First-principles data

With r2SCAN+D3(BJ), we obtain for beta-gallium selenide (space group P63/mmc) (uniaxial strain ε = -0.75% along [1-100]) a lowest optical phonon at the zone centre (negative if imaginary) of 17.68 cm⁻¹. With EAM (force field), we obtain for W5Mo4 (space group I4/mmm) a lowest optical phonon at the zone centre (negative if imaginary) of 112.5 cm⁻¹. With r2SCAN meta-GGA, we obtain for LaCoNiAs2 (space group I-4m2) (uniaxial strain ε = -1% along [001]) (remark: doubtful: it relaxed to a cell whose proportions differ from the given one's by over 8%) a lowest optical phonon at the zone centre (negative if imaginary) of 107.4 cm⁻¹. With r2SCAN+D4, we obtain for ZnGa2O4 (space group Imma) a mean electron effective mass of 0.25 m_e.